{"compound": "Cu(hfac)2/Zn(C2H5)2 thermal ALD of Cu on Cu(111)", "system": "doses: 10 Pa for 2 s then 100 Pa for 10 s, with 5 s purges, hfac: hexafluoroacetylacetonate", "method": "a mean-field microkinetic model on r2SCAN+rVV10//rev-vdW-DF2 (worse than guessing on published processes)", "remark": "this model missed its lab check; the precursor already loosens a ligand as it lands; the model has no sink for the precursor's carbon, so any that stays limits growth; the cycles deposit an excess of the co-reactant's metal, off the film's composition, with solid C favoured; the co-reactant alone keeps depositing its own metal", "net number of Cu atoms deposited per unit area per cycle at 100 °C [atoms/nm²]": 2.4}